First-principles data

KNaLi2Be4SbP3 [Cm]; r2SCAN; shear sound speed (polycrystalline): 3.328 km s⁻¹; elastic Debye temperature θ_D: 421.9 K
cotunnite-type calcium fluoride; r2SCAN; shear sound speed (polycrystalline): 3.222 km s⁻¹; elastic Debye temperature θ_D: 464.8 K [measured: CaF2 (Fm-3m): transverse speed of sound 3.68 km/s (273.1 K, Hill average of single-crystal constants); CaF2 (fluorite, Fm-3m): Debye temperature 470 K]
lanthanum silver antimonide LaAgSb [P-6m2]; PBEsol; shear sound speed (polycrystalline): 2.320 km s⁻¹; elastic Debye temperature θ_D: 258.9 K
barium zinc copper phosphide Ba2ZnCuP2 [P-6m2]; HSE06; shear sound speed (polycrystalline): 2.717 km s⁻¹; elastic Debye temperature θ_D: 309.3 K
Al4NP3 [P-4m2]; PBEsol; shear sound speed (polycrystalline): 4.485 km s⁻¹; elastic Debye temperature θ_D: 575.2 K
VCr2Rh9 [P-3m1]; PBEsol; shear sound speed (polycrystalline): 3.959 km s⁻¹; elastic Debye temperature θ_D: 553.7 K
ordered BeSiP0.5Sb1.5 [C2]; PBEsol; shear sound speed (polycrystalline): 3.240 km s⁻¹; elastic Debye temperature θ_D: 381.3 K
Rh3Pd3Zn3InGa2 [Cmm2]; PET-OMat-S (machine-learned potential); shear sound speed (polycrystalline): 2.120 km s⁻¹; elastic Debye temperature θ_D: 289.6 K
Sr5Te4Se [C2/m]; r2SCAN; shear sound speed (polycrystalline): 2.240 km s⁻¹; elastic Debye temperature θ_D: 223.2 K
ordered Al0.5Ga0.5VO4 [Cm]; MACE-MPA-0 (machine-learned potential); shear sound speed (polycrystalline): 3.817 km s⁻¹; elastic Debye temperature θ_D: 562.8 K
copper silver bismuth oxide CuAgBi2O4 [C2/m]; SevenNet-l3i5 (machine-learned potential); shear sound speed (polycrystalline): 1.625 km s⁻¹; elastic Debye temperature θ_D: 206.6 K
Mg3Hf2TiIr3Ga3 [Imm2]; MACE-MPA-0+D3(BJ) (machine-learned potential); shear sound speed (polycrystalline): 2.119 km s⁻¹; elastic Debye temperature θ_D: 285.1 K